We ran rVV10 on Sb$_4$Se$_4$BrCl$_3$ (space group Cm, no. 8) and found that its effective mass of electrons is 0.32 m_e. When cubic rubidium hexafluorogermanate (space group Fm$\bar{3}$m, no. 225) is calculated with LDA, the effective mass of electrons is 0.63 m_e.